DFT results

When a CuInP₂S₆-type monolayer of CuScP₂Se₆ (relaxed from a polar starting point, upward polarization) is calculated with DFT (LDA) (remark: the same calculation in r2SCAN+rVV10 missed its lab check; it has no polar well), the height of the mobile cation above the layer's middle is -0.007 Å.

When a CuInP₂S₆-type monolayer of CuSbP₂Se₆ (relaxed from a polar starting point, upward polarization) is calculated with r2SCAN+rVV10 (remark: this method missed its lab check; another form is lower than the polar one), the height of the mobile cation above the layer's middle is 1.272 Å.